r2SCAN+rVV10 run on pristine ruthenium (0001) substrate, surface Ru atom (bonded to H and 9 Ru, and to C and B of the adsorbate; 0.1 Å above the adsorbate-free surface's top heavy atom; one of 3 alike) beside intact adsorbed BMe3, adsorbed at an areal density of 0.99/nm² finished: bond length Ru-H = 1.88 Å, shortest bond length Ru-Ru = 2.61 Å, longest bond length Ru-Ru = 2.75 Å, bond length Ru-C (to the adsorbate) = 2.38 Å, bond length Ru-B (to the adsorbate) = 2.53 Å